Calculated properties

Ga3In5S3Se5 (P3m1), substitutional N impurity at the S site (NS) (site 1 of 3), 1 out of 9 / rVV10 (remark: doubtful) / net magnetic moment of the simulation cell (spin only) 0.237 Bohr magnetons / maximum spin magnetic moment on a single atom 0.075 Bohr magnetons
AgSc6Zr2 (P-62m), (10-10) facet, 7.3 Å thick / HSE06 / electronic density of states near the Fermi level (within about 0.2 eV) 1.065 states/eV per atom